Calculated properties

Within GGA-PBEsol, trigonal SrInP (space group P3m1, no. 156) is found to have a lowest optical phonon at the zone centre (negative if imaginary) of 106.4 cm⁻¹.
Within HSE, tetragonal HfZrMoRh (space group P4mm, no. 99) (at p = 3 GPa) is found to have a lowest optical phonon at the zone centre (negative if imaginary) of 88.58 cm⁻¹.
Within EAM (force field), tetragonal MgFePt2 (space group P4/mmm, no. 123) (remark: doubtful: it relaxed to a cell whose proportions differ from the given one's by over 8%) is found to have a lowest optical phonon at the zone centre (negative if imaginary) of 69.04 cm⁻¹.
Within rVV10, ZnAu2F8 (space group C2/m) is found to have a lowest optical phonon at the zone centre (negative if imaginary) of 16.46 cm⁻¹.
monoclinic SnBr2 (space group C2/m, no. 12) (at p = 4 GPa) was studied in r2SCAN+rVV10, where its lowest optical phonon at the zone centre (negative if imaginary) equals 32.57 cm⁻¹.
trigonal NiPt3Cu8 (space group P-3m1, no. 164) was studied in EAM (force field), where its lowest optical phonon at the zone centre (negative if imaginary) equals 71.53 cm⁻¹.
Within r²SCAN, orthorhombic TeO2 (space group Fdd2, no. 43) (at p = 10 GPa) is found to have a lowest optical phonon at the zone centre (negative if imaginary) of 156.7 cm⁻¹.
rhombohedral In2Al5As4Bi3 (space group R3m, no. 160) ([1-100] axis strained uniaxially by +0.8%) was studied in GGA-PBEsol, where its lowest optical phonon at the zone centre (negative if imaginary) equals 16.46 cm⁻¹.
Within r²SCAN, cubic PbSe2 (space group Pa-3, no. 205) ((111)-plane biaxial strain: -1.2%) is found to have a lowest optical phonon at the zone centre (negative if imaginary) of 14.84 cm⁻¹.
Within HSE12s, CuPdP (space group F-43m) is found to have a lowest optical phonon at the zone centre (negative if imaginary) of 145.4 cm⁻¹.
tetragonal FeIr2Rh (space group I-4m2, no. 119) (at p = 4 GPa) was studied in GGA-PBEsol, where its lowest optical phonon at the zone centre (negative if imaginary) equals 143.1 cm⁻¹.
Within rev-vdW-DF2, hexagonal La2GaAl2Ge (space group P-6m2, no. 187) (remark: doubtful: the pseudopotential, basis or grid may have caused an error) is found to have a lowest optical phonon at the zone centre (negative if imaginary) of -127.8 cm⁻¹.